Calculated properties

formula	case	functional	remark	result
the reaction N2O* → N2* + O* on Ru(0001) precovered with 1.9 (MeCp) per nm²	1.59 nm² cell	harmonic transition-state theory on optB88-vdW//rev-vdW-DF2	the same calculation in rev-vdW-DF2 missed its lab check on clean surfaces' barriers	log10 of the forward rate constant in s⁻¹ at 200 °C 12.1; log10 of the forward rate constant in s⁻¹ at 300 °C 12.3; log10 of the forward rate constant in s⁻¹ at 400 °C 12.4; log10 of the site-normalized backward rate constant in s⁻¹ at unit coverages, 300 °C -12.9; log10 of the probability of reaction per impinging gas molecule at 300 °C, provided the layer does not block it 0.0
the reaction CHCHCCC* → CHCHC* + C2* on Al/Cu-terminated η2-CuAl(001) (axes b < c < a)	-	harmonic transition-state theory on r2SCAN+rVV10//rev-vdW-DF2	the same calculation in rev-vdW-DF2 missed its lab check on barriers; the surface itself rearranges	log10 of the forward rate constant in s⁻¹ at 200 °C -3.0; log10 of the forward rate constant in s⁻¹ at 300 °C -0.2; log10 of the forward rate constant in s⁻¹ at 400 °C 1.8; log10 of the site-normalized backward rate constant in s⁻¹ at unit coverages, 300 °C 6.7
formation of 2 H* from surface-bound H2 on the (211) facet of Rh with CH2CHCH2 already adsorbed at an areal density of 2.8 nm⁻²	in-plane cell area 1.07 nm²	harmonic transition-state theory on r2SCAN+rVV10//rev-vdW-DF2	the same calculation in rev-vdW-DF2 missed its lab check on clean surfaces' barriers; an adsorbed state may be short-lived; it may split as it lands; the barrier may be too high, as the path starts above the reactants' lowest state; the slab's lower magnetic state isn't used	log10 of the forward rate constant in s⁻¹ at 200 °C 11.5; log10 of the forward rate constant in s⁻¹ at 300 °C 11.9; log10 of the forward rate constant in s⁻¹ at 400 °C 12.2
the reaction SiH3Cl* → SiH3* + Cl* on Si-terminated tetragonal MoSi2(112) precovered with 8.1 Cl per nm²	1.24 nm² cell	harmonic transition-state theory on rev-vdW-DF2	this method missed its lab check on clean surfaces' barriers; the surface itself rearranges; the layer has a lower arrangement that the search missed; may include a further rebuilding of the surface	log10 of the forward rate constant in s⁻¹ at 200 °C -13.9; log10 of the forward rate constant in s⁻¹ at 300 °C -9.5; log10 of the forward rate constant in s⁻¹ at 400 °C -6.3
the reaction N2H4* + I* → NH2NH* + HI* on Cu(111)	-	harmonic transition-state theory on rev-vdW-DF2	this method missed its lab check on barriers; the path's real top is probably higher; a lower minimum lies just before the saddle; only an estimate, as no saddle converged	200 °C forward rate constant per site at unit coverages, log10(k/s⁻¹) -4.3; 300 °C forward rate constant per site at unit coverages, log10(k/s⁻¹) -1.3; 400 °C forward rate constant per site at unit coverages, log10(k/s⁻¹) 0.8
splitting of surface-bound Mo(NH2)(PF3) into surface-bound Mo(NH)(PF3) and one hydrogen adatom on the (001) face of beta-Mo2N terminated by molybdenum and nitrogen	-	harmonic transition-state theory on rev-vdW-DF2	this method missed its lab check on barriers	log10 of the forward rate constant in s⁻¹ at 200 °C 0.8; log10 of the forward rate constant in s⁻¹ at 300 °C 2.8; log10 of the forward rate constant in s⁻¹ at 400 °C 4.2
the reaction AlH(CH3)* → AlH* + CH3* on Al/Cu-terminated θ-CuAl2(101)	-	harmonic transition-state theory on rev-vdW-DF2	this method missed its lab check on barriers	log10 of the forward rate constant in s⁻¹ at 200 °C 4.4; log10 of the forward rate constant in s⁻¹ at 300 °C 5.9; log10 of the forward rate constant in s⁻¹ at 400 °C 6.8; log10 of the site-normalized backward rate constant in s⁻¹ at unit coverages, 300 °C 7.7
reaction dmap* → CH3CHCH2N(CH3)CH3* + O* on Ni/Si-terminated NiSi(010) (axes b < a < c)	dmap: 1-dimethylamino-2-propoxide	harmonic transition-state theory on optB88-vdW//rev-vdW-DF2	the same calculation in rev-vdW-DF2 missed its lab check on barriers	log10 of the forward rate constant in s⁻¹ at 200 °C 0.7; log10 of the forward rate constant in s⁻¹ at 300 °C 3.0; log10 of the forward rate constant in s⁻¹ at 400 °C 4.6; log10 of the site-normalized backward rate constant in s⁻¹ at unit coverages, 300 °C -7.9
Hf(NH2)F4* → Hf(HF)(NH)F3* on Hf/N-terminated HfN(100)	-	harmonic transition-state theory on rev-vdW-DF2	this method missed its lab check on barriers	log10 of the forward rate constant in s⁻¹ at 200 °C -12.2; log10 of the forward rate constant in s⁻¹ at 300 °C -7.7; log10 of the forward rate constant in s⁻¹ at 400 °C -4.5; log10 k_b(300 °C) in s⁻¹, backward reaction 11.3
dissociation of adsorbed SiCl2F2 into adsorbed SiCl2F and adsorbed F on the Si-terminated (021) surface of ZrSi2 (c < a < b setting)	-	harmonic transition-state theory on RPBE//rev-vdW-DF2	DFT didn't follow the whole path; the reactant is unbound in this method, so this means little	log10 of the forward rate constant in s⁻¹ at 200 °C 1.9; log10 of the forward rate constant in s⁻¹ at 300 °C 3.5; log10 of the forward rate constant in s⁻¹ at 400 °C 4.7
Ir(CH2CHCH2)(CO)3* dissociation to Ir(CH2CCH2)(CO)3* + H* on CO/Ir(211) with 7.7 CO species/nm²	in-plane cell area 1.82 nm²	harmonic transition-state theory on r2SCAN+rVV10//rev-vdW-DF2	the same calculation in rev-vdW-DF2 missed its lab check on clean surfaces' barriers; an adsorbed state may be short-lived; it may split as it lands; may be too fast, as any rise to the separated fragments isn't counted	log10 of the forward rate constant in s⁻¹ at 200 °C 12.9; log10 of the forward rate constant in s⁻¹ at 300 °C 13.1; log10 of the forward rate constant in s⁻¹ at 400 °C 13.1
reaction MoCp(CO)2(NO)* → Mo(cyclo[CCHCHCHCH])(CO)2(NO)* + H* on Mo(111)	-	harmonic transition-state theory on optB88-vdW//rev-vdW-DF2	the same calculation in rev-vdW-DF2 missed its lab check on barriers; an adsorbate's ring lies on the surface, and has nearly left its metal; the barrier may be too low, as DFT didn't follow the whole path; it probably has a faster way to split	log10 of the forward rate constant in s⁻¹ at 200 °C 4.6; log10 of the forward rate constant in s⁻¹ at 300 °C 6.3; log10 of the forward rate constant in s⁻¹ at 400 °C 7.4
elementary step SiH4* → SiH3* + H* on δ-phase Ni2Si(100) in the b < a < c axis setting (Ni termination) with Si pre-adsorbed at 13.4 per nm²	in-plane cell area 1.05 nm²	harmonic transition-state theory on r2SCAN+rVV10//rev-vdW-DF2	the same calculation in rev-vdW-DF2 missed its lab check on clean surfaces' barriers; the surface itself rearranges	log10 of the forward rate constant in s⁻¹ at 200 °C 7.5; log10 of the forward rate constant in s⁻¹ at 300 °C 8.2; log10 of the forward rate constant in s⁻¹ at 400 °C 8.7; log10 of the site-normalized backward rate constant in s⁻¹ at unit coverages, 300 °C -6.5; log₁₀ of the surface reaction probability per collision from the gas phase at 300 °C -3.2
the reaction CH2NH* → CH2N* + H* on Al/Ru-terminated RuAl(110)	-	harmonic transition-state theory on RPBE//rev-vdW-DF2	-	log10 of the forward rate constant in s⁻¹ at 200 °C 7.0; log10 of the forward rate constant in s⁻¹ at 300 °C 8.1; log10 of the forward rate constant in s⁻¹ at 400 °C 8.9; log10 of the site-normalized backward rate constant in s⁻¹ at unit coverages, 300 °C 2.6; log₁₀ of the surface reaction probability per collision from the gas phase at 300 °C -0.8
Si3H8* scission to SiH3SiHSiH3* + H* on Si-terminated PtSi (011) (axis convention b < a < c) precovered by 15.8 Si nm⁻²	in-plane cell area 1.58 nm²	harmonic transition-state theory on r2SCAN+rVV10//rev-vdW-DF2	the same calculation in rev-vdW-DF2 missed its lab check on clean surfaces' barriers; the surface itself rearranges; the search may have missed a lower arrangement of the layer	log10 of the forward rate constant in s⁻¹ at 200 °C 6.0; log10 of the forward rate constant in s⁻¹ at 300 °C 7.0; log10 of the forward rate constant in s⁻¹ at 400 °C 7.7; log₁₀ of the surface reaction probability per collision from the gas phase at 300 °C -5.0
surface step Al(CH3)2Cl(ads) → Al(CH3)Cl(ads) + CH3(ads) on Al/Ni-terminated NiAl(110) with a preadsorbed PF3 coverage of 3.2 nm⁻²	in-plane cell area 0.94 nm²	harmonic transition-state theory on RPBE//rev-vdW-DF2	it may split as it lands; may be too fast, as any rise to the separated fragments isn't counted; the reactant is unbound in this method, so this means little	log10 of the forward rate constant in s⁻¹ at 200 °C 6.9; log10 of the forward rate constant in s⁻¹ at 300 °C 7.8; log10 of the forward rate constant in s⁻¹ at 400 °C 8.5
CH2CHC* → CHCHC* + H* on Si/Ti-terminated Ti5Si3(0001)	-	harmonic transition-state theory on r2SCAN+rVV10//rev-vdW-DF2	the same calculation in rev-vdW-DF2 missed its lab check on barriers; run without spin, with rev-vdW-DF2's change with spin added; the program warned about an electronic state	log10 of the forward rate constant in s⁻¹ at 200 °C 5.7; log10 of the forward rate constant in s⁻¹ at 300 °C 7.0; log10 of the forward rate constant in s⁻¹ at 400 °C 7.9; log10 of the site-normalized backward rate constant in s⁻¹ at unit coverages, 300 °C -6.1
reaction Ti(CH3)Cl3* + Si* → Ti(CH3)Cl2* + SiCl* on Si-terminated C54-TiSi2(111) precovered with 8.8 Si per nm²	in-plane cell area 1.36 nm²	harmonic transition-state theory on r2SCAN+rVV10//rev-vdW-DF2	the same calculation in rev-vdW-DF2 missed its lab check on clean surfaces' barriers; the barrier may be too low, as DFT didn't follow the whole path; DFT didn't follow the whole path; may be too fast, as any rise to the separated fragments isn't counted	200 °C forward rate constant per site at unit coverages, log10(k/s⁻¹) 9.4; 300 °C forward rate constant per site at unit coverages, log10(k/s⁻¹) 10.0; 400 °C forward rate constant per site at unit coverages, log10(k/s⁻¹) 10.4
splitting of surface-bound PF into adsorbed fluorine and phosphorus atoms on Pt(111)	-	harmonic transition-state theory on rev-vdW-DF2	this method missed its lab check on barriers	log10 of the forward rate constant in s⁻¹ at 200 °C -0.9; log10 of the forward rate constant in s⁻¹ at 300 °C 1.6; log10 of the forward rate constant in s⁻¹ at 400 °C 3.3; log10 of the site-normalized backward rate constant in s⁻¹ at unit coverages, 300 °C 11.2
the reaction ScI3* → ScI2* + I* on Al/Sc-terminated Al3Sc(111) precovered with 10.3 Sc per nm²	1.16 nm² cell	harmonic transition-state theory on optB88-vdW//rev-vdW-DF2	the same calculation in rev-vdW-DF2 missed its lab check on clean surfaces' barriers; an adsorbed state may be short-lived; it may split as it lands; the saddle has no imaginary mode on a rigid slab; may be too fast, as any rise to the separated fragments isn't counted	log10 of the forward rate constant in s⁻¹ at 200 °C 11.2; log10 of the forward rate constant in s⁻¹ at 300 °C 11.5; log10 of the forward rate constant in s⁻¹ at 400 °C 11.7
WF6(ads) → WF5(ads) + F(ads) on Si-terminated tetragonal WSi2(112), CH3-precovered at 4.8 nm⁻²	in-plane cell area 1.24 nm²	harmonic transition-state theory on r2SCAN+rVV10//rev-vdW-DF2	the same calculation in rev-vdW-DF2 missed its lab check on clean surfaces' barriers; the layer rearranges into a higher form than its reference, and a lower one may exist; DFT didn't follow the whole path; may be too fast, as any rise to the separated fragments isn't counted	log10 of the forward rate constant in s⁻¹ at 200 °C -7.6; log10 of the forward rate constant in s⁻¹ at 300 °C -4.1; log10 of the forward rate constant in s⁻¹ at 400 °C -1.7; log10 of the probability of reaction per impinging gas molecule at 300 °C, provided the layer does not block it -14.9
the reaction SiH3CH3* → SiH2CH3* + H* on Si-terminated IrSi(011) (axes b < a < c) precovered with 7.6 Si per nm²	1.57 nm² cell	harmonic transition-state theory on rev-vdW-DF2	this method missed its lab check on clean surfaces' barriers	log10 of the forward rate constant in s⁻¹ at 200 °C 9.5; log10 of the forward rate constant in s⁻¹ at 300 °C 9.8; log10 of the forward rate constant in s⁻¹ at 400 °C 10.0; log10 of the site-normalized backward rate constant in s⁻¹ at unit coverages, 300 °C 3.3; log₁₀ of the surface reaction probability per collision from the gas phase at 300 °C -1.9
loss of one I atom from adsorbed CH3I to the surface, forming CH3* and I*, on Si-terminated Mo5Si3(110)	-	harmonic transition-state theory on optB88-vdW//rev-vdW-DF2	the same calculation in rev-vdW-DF2 missed its lab check on barriers	log10 of the forward rate constant in s⁻¹ at 200 °C 6.5; log10 of the forward rate constant in s⁻¹ at 300 °C 7.6; log10 of the forward rate constant in s⁻¹ at 400 °C 8.4; log10 of the site-normalized backward rate constant in s⁻¹ at unit coverages, 300 °C -5.9; log₁₀ of the surface reaction probability per collision from the gas phase at 300 °C -0.6
the reaction SiH3F* → SiH2F* + H* on Si-terminated HfSi(210) (axes b < c < a)	-	harmonic transition-state theory on RPBE//rev-vdW-DF2	-	log10 of the forward rate constant in s⁻¹ at 200 °C 10.5; log10 of the forward rate constant in s⁻¹ at 300 °C 11.0; log10 of the forward rate constant in s⁻¹ at 400 °C 11.4; log10 of the site-normalized backward rate constant in s⁻¹ at unit coverages, 300 °C 12.7; log₁₀ of the surface reaction probability per collision from the gas phase at 300 °C -0.1